Within optB86b-vdW, TiGeO3 in #148 is found to have a net magnetic moment μ of 0.0 μB per atom.